* Ba2SnP2F2 (P-4m2): BEEF-vdW density 4.72 g/cm³
* AsO (#14): r2SCAN meta-GGA formation energy -0.8 eV per atom
* BiBa2 (#139): isotropic Eliashberg theory in PBEsol superconducting temperature by isotropic Eliashberg theory 0.5 K
* Zr2SiN (#194): GGA-PBEsol magnetic moment 0.0 μB per atom